Calculated properties

We ran r2SCAN on GaMgNiRu (space group Pmmm) and found that its EPC constant λ is 0.217 and its average distance an electron travels between collisions at room temperature is 15.35 nm. We ran r2SCAN on Al3Si (space group Pm-3m) and found that its EPC constant λ is 0.755 and its average distance an electron travels between collisions at room temperature is 11.35 nm. When InSc2Zn (space group Fm-3m) is calculated with r2SCAN, the EPC constant λ is 0.204 and the average distance an electron travels between collisions at room temperature is 6.326 nm. When Ta2W3Zr (space group P2/m) (in the unit cell of TiTa2W3) is calculated with PBEsol, the EPC constant λ is 0.686 and the average distance an electron travels between collisions at room temperature is 5.587 nm.